compound, case, theory, remark, result
α-cristobalite SiO2(101) with 4.9 single silanols per nm², "reaction O-SiH(NMe2)2* → O-SiH(NMeCH2)* + HNMe2 (hydrogen transfer between ligands; following O-H* + SiH(NMe2)3 → O-SiH(NMe2)2* + HNMe2; the grafted Si is bonded to one O of the surface), 1.63 nm² cell", RPBE//r2SCAN+rVV10, not checked against measurements; a lower path may exist, ΔE‡ 2.54 eV
dimerized Si(100)-(2×1) with one NH₂ at the same end of every dimer in the row and one H at the opposite end, "etch step (*Si)2(*SiH)Si(NH2) + HF(g) + H2O(g) → (*Si)2(*SiH)SiF + H2O(g) + NH3(g) (HF replacing NH2, with H2O as the proton's relay), supercell cross-section 1.18 nm²", HSE06-D3(BJ)//r2SCAN+rVV10 with a CCSD(T) cluster correction, r2SCAN+rVV10 missed its lab check on barriers, "activation energy from the adsorbed state 0.75 eV; ΔE_TS vs. isolated reactants -0.46 eV; reverse barrier from the adsorbed products 1.03 eV; effective barrier (largest energy rise from an earlier to a later state along the pathway, including desorption) 0.75 eV"
otherwise H-terminated Si₀.₅Ge₀.₅(001)-(2×1), "reaction Ge2H6(g) → GeH3* + GeH3* (dissociative adsorption) at the two atoms of one dimer (bare Si and bare Si), periodic surface cell, 2.46 nm²", rev-vdW-DF2//r2SCAN+rVV10, r2SCAN+rVV10 missed its lab check on barriers; a lower path may exist; one random arrangement of the alloy, "activation energy from the adsorbed state 0.60 eV; energy of the transition state above the separated reactants 0.10 eV; reverse barrier 2.48 eV; ΔE‡_overall, largest rise from any state to a subsequent one 0.60 eV"